Calculated properties

When H2 adsorbed on a full inhibitor layer of iodoethane (bound by EtI → C2H5* + I*; 2.7 per nm²) on bare Cu(111) slab (supercell area of 1.48 nm²) is calculated with r²SCAN+rVV10, the dipole moment change per cell upon adsorption (positive end outward = positive) is 0.00 e Å, the work function change upon adsorption is 0.00 eV, the zero-point energy correction to the adsorption energy is 0.03 eV and the harmonic-limit adsorption entropy at 250 °C, 1 bar is -54 J/(mol K). We ran r²SCAN+rVV10 on H2O adsorbed on a full inhibitor layer of acetic acid (bound by AcOH → C2H3O* + O* + ½ H2; 3.9 per nm²) on bare Mo(110) slab (supercell area of 1.54 nm²) and found that its dipole moment change per cell upon adsorption (positive end outward = positive) is -0.24 e Å, its work function change upon adsorption is 0.28 eV, its zero-point energy correction to the adsorption energy is 0.08 eV and its harmonic-limit adsorption entropy at 250 °C, 1 bar is -125 J/(mol K). When SiHCl3 adsorbed on amorphous SiO2 with a methylated surface, used as a model of SiOCH, having 2.8 Si-CH3 and 1.4 OH per square nanometer (supercell area of 1.45 nm²) is calculated with r²SCAN+rVV10 (remark: one patch of a glass that a learned potential made; the slab may have a lower form), the dipole moment change per cell upon adsorption (positive end outward = positive) is -0.04 e Å, the zero-point energy correction to the adsorption energy is 0.01 eV and the harmonic-limit adsorption entropy at 250 °C, 1 bar is -150 J/(mol K). When H2 adsorbed on a full inhibitor layer of CF3COOH (bound by CF3COOH + OH* → C2O2F3* + H2O; 3.6 per nm²) on OH-terminated amorphous Al2O3 (7.2 OH nm⁻²) (supercell area of 1.11 nm²) is calculated with r²SCAN+rVV10 (remark: one patch of a glass that a learned potential made; the slab has a lower form), the dipole moment change per cell upon adsorption (positive end outward = positive) is 0.06 e Å, the zero-point energy correction to the adsorption energy is 0.07 eV and the harmonic-limit adsorption entropy at 250 °C, 1 bar is -88 J/(mol K).